Calculated properties

At the HSE06 level, the Ti–F complex (Ti(Zr)–F(O)) in monoclinic zirconium(IV) oxide (charge 0, spin 1/2, on the O site with 3 Zr at a mean 2.09 Å, about C1 symmetry, nucleus: O with 1 Ti at 2.08 Å and 3 Zr at 2.14 to 2.24 Å, 2.08 Å from the atom with the most spin) (remark: the sign means little, as η is near 1) shows a nuclear quadrupole coupling constant of ¹⁷O of -0.77 MHz and a quadrupolar asymmetry parameter ηQ of 0.94.